Calculated properties

Compound, System, Theory, Remark, ¹¹⁵In isotropic hyperfine coupling constant [MHz], ¹¹⁵In hyperfine coupling tensor principal component (smallest in magnitude) [MHz], Intermediate-magnitude principal value of the ¹¹⁵In hyperfine tensor [MHz], Largest-magnitude eigenvalue of the In-115 hyperfine matrix [MHz]
low-density non-crystalline InGaZnO4 (mass density 5.24 g/cm³), "In atom (neighbours O at 2.02, 2.07, 2.11, 2.13 and 2.39 Å; nearest metal Ga at 3.01 Å; 4.32 Å from the defect) at an O vacancy (charge +1; the missing O was bonded to 1 In, 1 Ga and 1 Zn; nearest metals Ga at 1.7 Å, In at 2.2 Å, Zn at 3.0 Å, Zn at 3.4 Å and Zn at 3.8 Å)", LAK on r2SCAN geometries, not checked against measurements; a learned potential made the glass; the isotropic part lacks core polarization; this form is never the stable one in HSE06, 15.3, 14.1, 14.5, 17.2